Relaxed structures from a DFT study of Bi on Ge's site at the perfect screw dislocation in Ge (Fd-3m)

They can include metastable forms and reference structures, such as a clean host or a free molecule. Learned potentials proposed many of the starting structures, and made any amorphous part.

The defect in the dipole's cell (BiGe575, charge -1), relaxed in r2SCAN:
576
Lattice="21.2816 -19.7002 2.0054 20.7081 19.7002 -2.014 0 0 16.0607" pbc="T T T"
Ge 30.171 10.259 -0.994
Ge 27.836 9.488 -0.762
Ge 13.867 6.899 -0.66
Ge 13.874 9.358 -0.726
Ge 25.52 6.199 -0.552
Ge 16.19 10.201 -0.584
Ge 23.175 10.289 -0.561
Ge 16.191 12.661 -0.557
Ge 25.488 13.596 -0.601
Ge 18.555 6.135 -0.487
Ge 20.867 6.983 -0.472
Ge 20.859 9.442 -0.518
Ge 23.169 12.75 -0.512
Ge 18.504 13.506 -0.472
Ge 18.585 3.679 -0.337
Ge 18.482 15.965 -0.336
Ge 20.786 16.824 -0.312
Ge 20.722 19.279 -0.059
Ge 14.188 -0.476 0.049
Ge 16.446 0.377 -0.034
Ge 40.818 0.406 -0.002
Ge 5.84 0.476 0.096
Ge 25.75 -3.662 0.402
Ge 14.115 -2.939 0.37
Ge 5.714 2.922 0.38
Ge 36.095 3.648 0.39
Ge 29.931 0.687 0.463
Ge 28.069 -2.813 0.563
Ge 33.779 2.812 0.556
Ge 8.047 3.669 0.629
Ge 11.826 -6.295 0.749
Ge 11.836 -3.876 0.664
Ge 8.046 6.147 0.734
Ge 30.458 -6.981 0.879
Ge 31.347 6.984 0.903
Ge 10.361 9.412 1.011
Ge 31.355 9.441 0.965
Ge 9.472 -6.983 1.092
Ge 10.361 6.946 1.094
Ge 32.781 -6.191 1.23
Ge 28.986 6.315 1.245
Ge 12.699 10.18 1.238
Ge 26.674 10.298 1.296
Ge 32.798 -3.714 1.359
Ge 7.067 -2.769 1.441
Ge 12.754 2.795 1.407
Ge 28.955 3.9 1.361
Ge 15.053 6.101 1.397
Ge 17.365 9.396 1.44
Ge 24.349 9.476 1.431
Ge 26.675 12.765 1.354
Ge 15.018 13.475 1.439
Ge 22.04 6.168 1.544
Ge 17.372 6.938 1.493
Ge 24.353 7.017 1.465
Ge 19.681 10.242 1.488
Ge 19.673 12.7 1.529
Ge 21.985 13.547 1.519
Ge 4.754 -3.636 1.568
Ge 35.126 -2.949 1.574
Ge 26.688 2.93 1.614
Ge 15.072 3.64 1.553
Ge 10.754 -0.57 1.674
Ge 19.757 2.856 1.707
Ge 22.061 3.708 1.688
Ge 21.955 16.004 1.663
Ge 35.024 -0.509 1.896
Ge 26.602 0.465 1.928
Ge 17.539 -0.455 2.035
Ge 24.353 -0.399 2.006
Ge 2.295 0.441 1.987
Ge 12.971 0.368 1.965
Ge 19.838 0.402 1.981
Ge 37.329 0.377 1.989
Ge 6.972 -0.34 2.128
Ge 20.045 -16.839 2.27
Ge 22.349 -15.983 2.293
Ge 22.234 -3.699 2.3
Ge 17.594 -2.912 2.273
Ge 24.537 -2.845 2.341
Ge 37.264 2.829 2.348
Ge 22.321 -13.525 2.433
Ge 19.955 -6.998 2.438
Ge 22.268 -6.155 2.449
Ge 15.288 -3.756 2.379
Ge 4.545 3.742 2.392
Ge 17.664 -12.753 2.477
Ge 24.635 -12.685 2.513
Ge 17.652 -10.295 2.529
Ge 24.633 -10.225 2.544
Ge 19.968 -9.456 2.481
Ge 15.301 -6.212 2.523
Ge 15.346 -13.589 2.573
Ge 26.954 -6.924 2.62
Ge 10.625 -2.896 2.608
Ge 12.984 -9.495 2.739
Ge 26.949 -9.382 2.685
Ge 12.989 -7.045 2.743
Ge 29.308 -3.653 2.694
Ge 32.538 3.665 2.689
Ge 29.291 -6.128 2.821
Ge 9.202 3.005 2.762
Ge 32.54 6.128 2.833
Ge 9.104 0.596 3.049
Ge 30.172 10.276 3.029
Ge 30.056 0.642 3.053
Ge 33.988 -7.068 3.235
Ge 8.3 -6.123 3.168
Ge 11.55 6.107 3.172
Ge 8.317 -3.652 3.288
Ge 30.187 3.055 3.279
Ge 11.552 3.638 3.317
Ge 27.831 7.047 3.311
Ge 13.871 9.384 3.296
Ge 27.838 9.502 3.29
Ge 31.615 -2.894 3.364
Ge 13.875 6.921 3.363
Ge 16.194 10.206 3.43
Ge 25.484 13.584 3.402
Ge 18.547 6.128 3.526
Ge 25.515 6.21 3.473
Ge 20.862 6.976 3.539
Ge 20.855 9.435 3.495
Ge 23.171 10.281 3.453
Ge 16.189 12.663 3.456
Ge 23.167 12.74 3.5
Ge 18.502 13.512 3.544
Ge 36.292 -3.766 3.584
Ge 3.549 -2.835 3.634
Ge 16.264 2.815 3.62
Ge 25.523 3.753 3.612
Ge 38.598 -2.914 3.694
Ge 23.224 2.896 3.722
Ge 18.574 3.669 3.675
Ge 18.481 15.972 3.682
Ge 20.784 16.826 3.707
Ge 38.555 -0.455 3.939
Ge 27.928 -0.342 3.887
Ge 3.384 -0.391 3.984
Ge 20.99 -0.422 4.024
Ge 16.308 0.369 3.988
Ge 23.266 0.442 3.998
Ge 33.972 0.38 3.995
Ge 40.851 0.405 3.989
Ge 20.709 19.279 3.985
Ge 13.99 -0.491 4.099
Ge 5.64 0.462 4.076
Ge 23.524 -16.806 4.274
Ge 18.869 -16.027 4.314
Ge 18.761 -3.732 4.299
Ge 21.065 -2.877 4.276
Ge 31.762 -0.571 4.31
Ge 18.788 -6.188 4.439
Ge 25.739 -3.643 4.414
Ge 14.114 -2.939 4.384
Ge 5.713 2.923 4.395
Ge 36.069 3.646 4.419
Ge 18.835 -13.566 4.463
Ge 25.807 -13.502 4.524
Ge 21.15 -12.72 4.451
Ge 21.14 -10.259 4.492
Ge 23.459 -9.418 4.536
Ge 16.475 -7.027 4.519
Ge 23.451 -6.956 4.483
Ge 28.053 -2.777 4.545
Ge 14.165 -12.781 4.632
Ge 16.48 -9.486 4.553
Ge 25.77 -6.11 4.58
Ge 11.781 -3.687 4.64
Ge 33.753 2.8 4.588
Ge 28.129 -12.688 4.696
Ge 14.165 -10.327 4.697
Ge 28.13 -10.231 4.709
Ge 7.992 3.857 4.684
Ge 11.781 -6.165 4.75
Ge 8.002 6.276 4.764
Ge 30.466 -6.992 4.895
Ge 31.352 6.967 4.909
Ge 30.459 -9.452 4.966
Ge 10.366 9.42 5.025
Ge 31.352 9.429 4.976
Ge 9.466 -6.961 5.118
Ge 10.357 6.961 5.102
Ge 32.821 -6.301 5.221
Ge 32.841 -3.878 5.301
Ge 29.03 6.181 5.267
Ge 12.698 10.195 5.275
Ge 26.653 10.329 5.316
Ge 7.075 -2.81 5.423
Ge 29.016 3.709 5.391
Ge 15.053 6.083 5.412
Ge 24.341 9.478 5.449
Ge 26.657 12.782 5.377
Ge 12.764 2.755 5.454
Ge 17.37 6.932 5.51
Ge 24.342 7.019 5.485
Ge 17.366 9.394 5.455
Ge 19.684 10.24 5.502
Ge 19.678 12.7 5.541
Ge 15.022 13.471 5.457
Ge 21.993 13.551 5.532
Ge 4.758 -3.656 5.569
Ge 35.119 -2.945 5.588
Ge 26.693 2.934 5.625
Ge 15.08 3.617 5.573
Ge 22.03 6.173 5.56
Ge 9.071 0.549 5.691
Ge 19.748 2.858 5.721
Ge 22.051 3.715 5.703
Ge 21.965 16.011 5.676
Ge 35.19 -0.484 5.904
Ge 26.794 0.485 5.901
Ge 17.53 -0.458 6.004
Ge 6.855 -0.387 5.992
Ge 24.488 -0.389 6.009
Ge 19.81 0.403 5.975
Ge 37.447 0.376 5.999
Ge 12.854 0.323 6.129
Ge 2.297 0.438 6.056
Ge 20.053 -16.843 6.282
Ge 22.356 -15.992 6.304
Ge 22.242 -3.689 6.319
Ge 17.585 -2.911 6.281
Ge 22.328 -13.533 6.446
Ge 15.283 -3.76 6.399
Ge 24.551 -2.837 6.365
Ge 37.281 2.822 6.351
Ge 4.544 3.741 6.404
Ge 17.658 -12.754 6.496
Ge 24.642 -12.691 6.529
Ge 17.651 -10.294 6.546
Ge 19.968 -9.453 6.5
Ge 19.959 -6.994 6.457
Ge 15.3 -6.217 6.531
Ge 22.274 -6.149 6.465
Ge 15.34 -13.593 6.6
Ge 24.632 -10.233 6.558
Ge 26.949 -6.955 6.627
Ge 9.202 2.872 6.63
Ge 12.977 -9.493 6.723
Ge 26.957 -9.42 6.692
Ge 12.979 -7.034 6.707
Ge 29.272 -3.669 6.669
Ge 32.504 3.645 6.72
Ge 29.273 -6.139 6.826
Ge 10.626 -3.024 6.771
Ge 31.729 -0.617 6.948
Ge 32.521 6.117 6.852
Ge 30.17 10.262 7.039
Ge 10.726 -0.615 7.062
Ge 8.279 -6.119 7.194
Ge 31.624 -3.031 7.221
Ge 11.53 6.102 7.179
Ge 33.986 -7.052 7.282
Ge 8.277 -3.653 7.336
Ge 11.512 3.63 7.301
Ge 27.827 7.047 7.273
Ge 13.876 9.351 7.302
Ge 27.834 9.495 7.274
Ge 30.189 2.915 7.403
Ge 13.869 6.895 7.371
Ge 16.191 10.199 7.446
Ge 25.487 13.598 7.432
Ge 18.554 6.136 7.545
Ge 25.517 6.204 7.481
Ge 20.858 9.443 7.515
Ge 23.173 10.29 7.472
Ge 16.192 12.659 7.472
Ge 23.168 12.751 7.52
Ge 36.295 -3.773 7.583
Ge 3.57 -2.839 7.641
Ge 16.281 2.823 7.649
Ge 25.525 3.747 7.629
Ge 20.866 6.984 7.561
Ge 18.505 13.504 7.557
Ge 38.595 -2.915 7.715
Ge 23.221 2.895 7.728
Ge 18.584 3.68 7.696
Ge 18.484 15.963 7.693
Ge 20.787 16.822 7.718
Ge 33.865 0.33 7.853
Ge 38.55 -0.46 7.986
Ge 3.527 -0.39 8.008
Ge 20.973 -0.422 8.014
Ge 27.825 -0.389 8.012
Ge 16.445 0.378 8
Ge 23.27 0.438 7.965
Ge 40.828 0.406 8.024
Ge 20.728 19.277 7.969
Ge 14.187 -0.475 8.082
Ge 5.843 0.476 8.126
Ge 23.52 -16.805 8.299
Ge 18.877 -16.021 8.324
Ge 18.754 -3.727 8.311
Ge 21.059 -2.876 8.288
Ge 30.035 0.573 8.257
Ge 25.744 -3.667 8.429
Ge 14.115 -2.938 8.401
Ge 5.715 2.922 8.41
Ge 36.072 3.624 8.417
Ge 18.84 -13.564 8.474
Ge 25.81 -13.502 8.548
Ge 21.153 -12.72 8.461
Ge 21.142 -10.262 8.505
Ge 23.459 -9.421 8.549
Ge 16.466 -7.03 8.535
Ge 23.449 -6.963 8.497
Ge 18.78 -6.186 8.453
Ge 14.146 -12.773 8.649
Ge 16.473 -9.489 8.569
Ge 25.768 -6.128 8.59
Ge 28.058 -2.816 8.572
Ge 33.76 2.752 8.566
Ge 14.146 -10.305 8.709
Ge 11.836 -3.875 8.695
Ge 8.048 3.668 8.659
Ge 28.123 -12.669 8.763
Ge 28.126 -10.216 8.753
Ge 11.826 -6.294 8.78
Ge 8.046 6.146 8.764
Ge 30.461 -6.985 8.9
Ge 31.351 6.978 8.929
Ge 30.463 -9.449 8.98
Ge 10.36 9.411 9.039
Ge 31.357 9.436 8.994
Ge 9.471 -6.98 9.123
Ge 10.361 6.946 9.124
Ge 32.786 -6.206 9.238
Ge 32.812 -3.738 9.315
Ge 28.995 6.29 9.263
Ge 12.7 10.176 9.263
Ge 26.673 10.299 9.331
Ge 12.753 2.796 9.439
Ge 28.98 3.87 9.36
Ge 15.052 6.102 9.43
Ge 26.675 12.767 9.387
Ge 7.066 -2.768 9.472
Ge 17.371 6.939 9.525
Ge 24.353 7.019 9.498
Ge 17.364 9.397 9.472
Ge 24.348 9.478 9.463
Ge 19.68 10.243 9.52
Ge 15.017 13.472 9.466
Ge 4.753 -3.634 9.601
Ge 35.129 -2.957 9.594
Ge 26.703 2.928 9.634
Ge 15.071 3.641 9.585
Ge 22.04 6.17 9.577
Ge 19.672 12.701 9.561
Ge 21.984 13.548 9.551
Ge 10.753 -0.569 9.705
Ge 19.757 2.857 9.739
Ge 22.061 3.709 9.721
Ge 21.953 16.005 9.696
Ge 35.032 -0.511 9.854
Ge 26.629 0.464 9.94
Ge 24.373 -0.397 10.028
Ge 2.299 0.44 10.017
Ge 12.969 0.369 9.997
Ge 19.837 0.403 10.017
Ge 37.335 0.376 9.995
Ge 17.538 -0.455 10.069
Ge 6.971 -0.339 10.16
Ge 20.047 -16.84 10.299
Ge 22.35 -15.983 10.322
Ge 22.235 -3.699 10.33
Ge 17.593 -2.912 10.305
Ge 15.287 -3.756 10.41
Ge 24.54 -2.845 10.37
Ge 37.263 2.825 10.371
Ge 4.546 3.742 10.422
Ge 22.321 -13.526 10.463
Ge 17.655 -12.764 10.507
Ge 24.635 -12.687 10.543
Ge 19.965 -9.46 10.511
Ge 19.954 -7.001 10.468
Ge 22.268 -6.156 10.478
Ge 15.335 -13.608 10.601
Ge 17.648 -10.303 10.559
Ge 24.631 -10.228 10.574
Ge 26.951 -6.931 10.647
Ge 15.3 -6.212 10.554
Ge 10.624 -2.895 10.64
Ge 26.948 -9.387 10.713
Ge 29.297 -3.673 10.696
Ge 32.546 3.646 10.697
Ge 12.984 -9.496 10.769
Ge 12.988 -7.046 10.774
Ge 29.288 -6.142 10.844
Ge 9.201 3.006 10.793
Ge 30.062 0.619 10.868
Ge 32.542 6.113 10.858
Ge 9.102 0.597 11.081
Ge 30.174 10.271 11.058
Ge 8.299 -6.122 11.2
Ge 11.549 6.11 11.203
Ge 33.989 -7.075 11.25
Ge 8.316 -3.651 11.32
Ge 31.63 -2.978 11.325
Ge 30.203 3.013 11.276
Ge 11.551 3.64 11.349
Ge 27.842 7.028 11.334
Ge 13.867 9.391 11.328
Ge 27.843 9.488 11.317
Ge 13.873 6.927 11.395
Ge 25.483 13.584 11.434
Ge 25.521 6.206 11.501
Ge 20.855 9.436 11.526
Ge 16.192 10.208 11.462
Ge 23.17 10.282 11.485
Ge 16.185 12.665 11.488
Ge 23.166 12.741 11.531
Ge 36.291 -3.77 11.606
Ge 25.535 3.749 11.635
Ge 18.546 6.129 11.558
Ge 20.861 6.977 11.571
Ge 18.498 13.514 11.576
Ge 38.597 -2.917 11.722
Ge 3.547 -2.834 11.667
Ge 16.263 2.815 11.652
Ge 23.234 2.894 11.75
Ge 18.573 3.669 11.706
Ge 18.477 15.974 11.714
Ge 20.781 16.827 11.738
Ge 27.976 -0.351 11.883
Ge 31.836 -0.606 11.96
Ge 38.557 -0.457 11.951
Ge 3.382 -0.39 12.017
Ge 16.307 0.369 12.021
Ge 23.286 0.44 12.025
Ge 34.038 0.398 11.978
Ge 40.852 0.403 12.013
Ge 20.701 19.28 12.016
Ge 13.988 -0.492 12.13
Ge 21.004 -0.422 12.053
Ge 5.638 0.463 12.108
Ge 23.525 -16.807 12.303
Ge 18.869 -16.029 12.341
Ge 18.764 -3.732 12.329
Ge 21.069 -2.877 12.306
Ge 25.745 -3.646 12.441
Ge 14.113 -2.94 12.415
Ge 5.712 2.924 12.426
Ge 36.073 3.645 12.444
Ge 18.833 -13.568 12.492
Ge 21.148 -12.721 12.481
Ge 21.14 -10.26 12.521
Ge 16.476 -7.029 12.549
Ge 23.451 -6.957 12.512
Ge 18.789 -6.189 12.469
Ge 25.807 -13.503 12.554
Ge 16.479 -9.488 12.583
Ge 23.458 -9.42 12.565
Ge 25.771 -6.114 12.607
Ge 28.066 -2.787 12.559
Ge 33.755 2.802 12.613
Ge 14.163 -12.787 12.66
Ge 28.129 -12.69 12.726
Ge 14.164 -10.331 12.726
Ge 28.128 -10.234 12.738
Ge 11.78 -3.688 12.671
Ge 7.991 3.858 12.715
Ge 11.781 -6.166 12.781
Ge 8.001 6.277 12.795
Ge 30.461 -6.995 12.923
Ge 31.357 6.957 12.935
Ge 30.458 -9.454 12.995
Ge 31.354 9.422 13.005
Ge 9.466 -6.965 13.148
Ge 10.356 6.963 13.133
Ge 10.364 9.424 13.057
Ge 32.824 -6.317 13.238
Ge 32.848 -3.895 13.311
Ge 29.041 6.155 13.289
Ge 12.693 10.206 13.31
Ge 26.657 10.322 13.341
Ge 29.031 3.672 13.409
Ge 15.051 6.086 13.442
Ge 26.659 12.777 13.404
Ge 7.074 -2.809 13.454
Ge 12.763 2.756 13.484
Ge 17.369 6.933 13.541
Ge 24.346 7.016 13.512
Ge 17.364 9.395 13.486
Ge 24.343 9.475 13.478
Ge 19.682 10.241 13.533
Ge 15.019 13.475 13.491
Ge 4.757 -3.656 13.601
Ge 35.122 -2.952 13.616
Ge 15.079 3.619 13.604
Ge 22.033 6.172 13.589
Ge 19.676 12.702 13.572
Ge 21.991 13.552 13.563
Ge 9.07 0.55 13.723
Ge 19.752 2.857 13.749
Ge 26.7 2.928 13.651
Ge 22.056 3.713 13.73
Ge 21.964 16.012 13.707
Ge 35.215 -0.49 13.915
Ge 26.837 0.482 13.915
Ge 17.534 -0.459 14.032
Ge 6.854 -0.387 14.023
Ge 24.518 -0.39 14.033
Ge 19.816 0.402 14.001
Ge 37.467 0.38 14.018
Ge 2.291 0.438 14.087
Ge 12.852 0.323 14.16
Ge 20.052 -16.844 14.309
Ge 22.355 -15.994 14.333
Ge 22.249 -3.688 14.348
Ge 17.586 -2.912 14.31
Ge 15.283 -3.761 14.429
Ge 24.562 -2.838 14.394
Ge 37.285 2.827 14.379
Ge 4.542 3.741 14.435
Ge 22.326 -13.535 14.476
Ge 17.658 -12.754 14.525
Ge 19.969 -9.452 14.529
Ge 19.961 -6.993 14.487
Ge 22.277 -6.148 14.496
Ge 15.34 -13.594 14.629
Ge 24.639 -12.695 14.559
Ge 17.652 -10.294 14.576
Ge 24.627 -10.239 14.589
Ge 15.3 -6.218 14.561
Ge 26.951 -9.43 14.723
Ge 12.979 -7.036 14.737
Ge 26.936 -6.969 14.657
Ge 29.238 -3.702 14.704
Ge 9.201 2.873 14.661
Ge 12.977 -9.496 14.753
Ge 10.626 -3.024 14.802
Ge 32.5 3.645 14.757
Ge 29.258 -6.165 14.86
Bi 31.668 -0.54 14.872
Ge 32.52 6.12 14.888
Ge 10.725 -0.615 15.093
Ge 8.28 -6.121 15.224
Ge 11.529 6.103 15.21
Ge 33.977 -7.036 15.322
Ge 31.607 -3.19 15.268
Ge 11.512 3.631 15.331
Ge 27.831 7.036 15.295
Ge 8.277 -3.655 15.365
Ge 30.177 2.955 15.477
Ge 36.289 -3.769 15.622
Ge 38.59 -2.911 15.748
Ge 3.568 -2.838 15.672
Ge 16.282 2.822 15.677
Ge 25.528 3.742 15.657
Ge 23.224 2.893 15.756
Ge 34.025 0.416 15.921
Ge 38.537 -0.457 16.027
Ge 3.524 -0.39 16.04
Ge 20.98 -0.422 16.039
Ge 23.281 0.435 15.987
Ge 27.81 -0.385 16.069
Ge 23.517 -16.804 16.33
Ge 18.757 -3.726 16.34
Ge 21.063 -2.876 16.317
Ge 18.881 -16.019 16.353
Ge 18.842 -13.561 16.504
Ge 21.155 -12.719 16.491
Ge 21.143 -10.26 16.535
Ge 23.45 -6.96 16.529
Ge 18.781 -6.185 16.483
Ge 25.809 -13.502 16.579
Ge 16.474 -9.488 16.599
Ge 23.46 -9.42 16.58
Ge 16.466 -7.029 16.565
Ge 25.77 -6.125 16.623
Ge 14.147 -12.773 16.681
Ge 14.146 -10.304 16.74
Ge 28.123 -12.668 16.794
Ge 28.124 -10.216 16.786
Ge 30.462 -9.447 17.015
